We ran rev-vdW-DF2 on Co1 Ge1 Ni1 Si1 (No. 25) (remark: doubtful: it relaxed to a cell whose proportions differ from the given one's by over 8%) and found that its DOS within ~0.2 eV of E<sub>F</sub> is 0.589 states/eV per atom and its avg. Fermi velocity v<sub>F</sub> is 2.986 10⁵ m/s.
We ran LDA on ordered Hf<sub>0.75</sub>Ti<sub>0.25</sub>C (No. 65) (+4.5% shear strain between [010] and [100]) and found that its DOS within ~0.2 eV of E<sub>F</sub> is 0.142 states/eV per atom, its strain-induced change in total energy is 12.40 meV per atom and its shear stress τ is 7.793 GPa.
We ran PW91 on Au5 Sn1 (No. 155) and found that its DOS within ~0.2 eV of E<sub>F</sub> is 0.282 states/eV per atom.
We ran GGA-PBE on Ti4CN2 (I4/mmm) and found that its DOS within ~0.2 eV of E<sub>F</sub> is 0.617 states/eV per atom.
When Nb1 Si2 V1 (No. 166) is calculated with GGA-PBEsol, the DOS within ~0.2 eV of E<sub>F</sub> is 0.817 states/eV per atom and the avg. Fermi velocity v<sub>F</sub> is 3.803 10⁵ m/s.
We ran GGA-PBE on Co1 O4 Sb1 (No. 119) (+1.6% biaxial strain in the (100) plane) and found that its DOS within ~0.2 eV of E<sub>F</sub> is 0.381 states/eV per atom, its spin polarization around the Fermi energy is -51.95 %, its strain-induced change in total energy is 5.763 meV per atom and its mean biaxial stress (tension positive) is 4.825 GPa.
We ran r²SCAN on MgSnAs2 (Ima2) and found that its DOS within ~0.2 eV of E<sub>F</sub> is 0.440 states/eV per atom.
When Al1 As2 B3 N2 (No. 156) is calculated with AM05, the DOS within ~0.2 eV of E<sub>F</sub> is 0.037 states/eV per atom.
When TiNi (P-6m2) is calculated with GGA-PBE, the DOS within ~0.2 eV of E<sub>F</sub> is 1.357 states/eV per atom and the avg. Fermi velocity v<sub>F</sub> is 2.186 10⁵ m/s.
When Pb1 Se3 Si1 (No. 160) (+0.8% biaxial strain in the (0001) plane) is calculated with rev-vdW-DF2, the DOS within ~0.2 eV of E<sub>F</sub> is 0.279 states/eV per atom, the strain-induced change in total energy is 0.975 meV per atom and the mean biaxial stress (tension positive) is 0.384 GPa.
We ran r²SCAN on Co2 Cu1 Ni1 (No. 44) and found that its DOS within ~0.2 eV of E<sub>F</sub> is 0.839 states/eV per atom, its avg. Fermi velocity v<sub>F</sub> is 3.267 10⁵ m/s, its spin polarization around the Fermi energy is -67.66 % and its maximum local spin moment is 1.894 μ_B.
When N3 Ta1 Zr2 (No. 139) (+3% uniaxial strain along [100]) is calculated with GGA-PBEsol, the DOS within ~0.2 eV of E<sub>F</sub> is 0.366 states/eV per atom and the uniaxial stress (tension positive) is 8.852 GPa.